Simulation summary

formula  space group  system  functional  remark  result
Mo4Te3SSe4  -  freestanding sheet  HSE06@PBE  doubtful  ionization potential 5.1 eV
Co2NiAl (100)  I4/mmm, no. 139  7.0 Å film  SevenNet-l3i5 (machine-learned potential)  -  surface energy 2.1 J/m2
Nb4C5  I4/m, no. 87  -  PBE  -  volume 12 Å³/atom
NbW3Se8  Pmm2, no. 25  -  rVV10  -  density of states within about 0.4 eV of the Fermi level 0.320 states/eV per atom
GeSb2Te4  R3m, no. 160  freestanding sheet, 1 layer  HSE06  doubtful  ionization potential 4.8 eV
Ta2BP (11-20)  R-3m, no. 166  8.3 Å film  r²SCAN+rVV10  -  density of states within about 0.2 eV of the Fermi level 0.501 states/eV per atom
BaSrLaRuO6  R3  -  HSE06@PBE  -  largest spin moment on one atom 1.995 μB
HfZrCN  R3m, no. 160  Pb dopant on a Hf site, 1 in 7  PBEsol  -  lattice constant a 3.278 Å; lattice constant c 15.97 Å; mean distance from the doped site to its 6 nearest neighbours 2.472 Å; change in volume per atom 2.847 %
Pb2SnSe3 (100)  Immm, no. 71  8.5 Å film  PBEsol  -  electron affinity 3.7 eV
PtAu (11-20)  R-3m, no. 166  8.4 Å film  PBEsol  -  mean distance to the nearest neighbour 2.703 Å; distance between the film's outermost nuclei 7.047 Å; shortest distance between two atoms 2.630 Å
SnSi3  P-4m2, no. 115  Bi dopant on a Sn site, 25% Bi  TPSS  -  calculated gap between filled and empty levels 0.000 eV
In3Ga3Al4Sb10  Pm, no. 6  -  PET-OMAD-S (machine-learned potential)  -  formation energy -0.1 eV/atom